We ran r2SCAN on CaOs4Si2 (Cmmm) and found that its Fermi-level DOS including spin-orbit effects is 0.17 per eV per atom and its cohesive energy E_c including the spin-orbit interaction is 6.51 eV atom⁻¹.
We ran r²SCAN+rVV10 on TbPo (Fm-3m) and found that its Fermi-level DOS including spin-orbit effects is 0.64 per eV per atom.
When Au2Al (Pnnm) is calculated with r2SCAN, the Fermi-level DOS including spin-orbit effects is 0.25 per eV per atom.
We ran r2SCAN on HfPd5Zn4 (P4/mmm) and found that its Fermi-level DOS including spin-orbit effects is 0.40 per eV per atom.
We ran r2SCAN on YMg3Pt2 (C2/m) and found that its Fermi-level DOS including spin-orbit effects is 0.44 per eV per atom and its cohesive energy E_c including the spin-orbit interaction is 4.03 eV atom⁻¹.
When La2Pt4Sn3Sb (P-4m2) is calculated with r2SCAN, the Fermi-level DOS including spin-orbit effects is 0.52 per eV per atom.
When La2Ir2Ge2C (C2/m) is calculated with r2SCAN, the Fermi-level DOS including spin-orbit effects is 0.60 per eV per atom.
We ran r2SCAN on La5Sn (C2/m) and found that its Fermi-level DOS including spin-orbit effects is 1.24 per eV per atom.